When NiPSe₄ (space group C2/m) is calculated with r2SCAN+rVV10, the mean interband ε2 from 800 to 2500 nm is 15.
When La5Ir2Ge5 (space group C2/m) is calculated with r2SCAN meta-GGA, the mean interband ε2 from 800 to 2500 nm is 36.
We ran r2SCAN meta-GGA on RhPd3Sn4 (space group Pm) and found that its mean interband ε2 from 800 to 2500 nm is 28.
When LaCuAsP (space group I4/mmm) is calculated with r2SCAN meta-GGA, the mean interband ε2 from 800 to 2500 nm is 14.